DFT results

With r2SCAN+U, we obtain for Ba₅Ho₈Mn₄O₂₁ (I4/m, no. 87) a per-atom electron population of the occupied Ba(5p) states of 5.8, an occupied Ba 5p band centre relative to the VBM of -12.55 eV, a per-atom electron population of the occupied Ho(5d) states of 1.3, an occupied Ho 5d band centre relative to the VBM of -4.06 eV, a per-atom electron population of the occupied Mn(3d) states of 5.2 and an occupied Mn 3d band centre relative to the VBM of -3.01 eV.
Calculations on Li₅NpSe₅ (C2/m, no. 12) with DFT-r2SCAN yield a magnetic moment of 0.00 μB/atom.
With r2SCAN+rVV10, we obtain for C₂₀H₂₀N₆NiO₁₀ (P1̄, no. 2) a rigidity modulus of 6.1 GPa, an E-modulus of 16.7 GPa, a Poisson ratio (ν) of 0.37, a density of 1.79 g/cc, a hydrostatic bulk modulus of 18.0 GPa and an elastic anisotropy index Aᵁ of 10.
Calculations on Rb₃TeF₈ (I4̄2m, no. 121) with DFT-r2SCAN yield an electron band mass of 8.30 mₑ.